r²SCAN run on GaP (P63mc), (10-10) surface, wurtzite structure, 20.0 Å slab, relaxed in the 1×1 cell, cut between atomic planes 2.22 Å apart, with Ga and P outermost on both sides (remark: may be a surface state) finished: binding energy of the highest occupied state relative to the vacuum level = 5.39 eV